orthorhombic ordered Sn$_{0.5}$Ge$_{0.5}$O in Cmc2$_1$ by HSE06 => calculated smallest direct gap 2.895 eV
Sn2CO2, sheet by HSE06@PBE => calculated smallest direct gap 2.126 eV